DFT results

DFT-r2SCAN run on tetragonal Y₃Pt₅Se (P4/nmm) finished: mass per unit volume = 12.32 g/cm^3, formation energy ΔEcp relative to the most competing phases = 48 meV atom⁻¹, cohesion energy = 6.14 eV/atom, DOS at the Fermi level = 0.39 per eV per atom
r2SCAN+U run on orthorhombic GeV₂O₄(OH)₂ (Pnma) finished: mass per unit volume = 4.23 g/cm^3
DFT-r2SCAN run on CdZnO2 (Pna21) finished: mass per unit volume = 6.28 g/cm^3, formation energy ΔEcp relative to the most competing phases = 40 meV atom⁻¹, cohesion energy = 3.44 eV/atom
DFT-r2SCAN run on trigonal MoCr₄C₄N (P321) finished: mass per unit volume = 7.07 g/cm^3, formation energy ΔEcp relative to the most competing phases = 139 meV atom⁻¹, cohesion energy = 5.55 eV/atom, DOS at the Fermi level = 0.24 per eV per atom